## Lu₂BaTe₄ (Pnma)
the study of doping limits (r2SCAN+rVV10, against HSE06's band edges) results
p-type doping limit relative to the valence band maximum: -0.96 eV
n-type doping limit below the CBM: -0.97 eV